Computed values

According to MACE-MPA-0+D3(BJ) (machine-learned potential), a two-dimensional structure of Pt₂SnS₂Te₃Se has an energy of mixing from SnPt2S2Se4 and SnPt2S2Te4 as such sheets of -3.902 meV/atom.